1. Nb₄Tl₄O₁₃ (Pmma, #51), element: Tl: r²SCAN avg. screening shift (Tl 4f7/2) 1.10 eV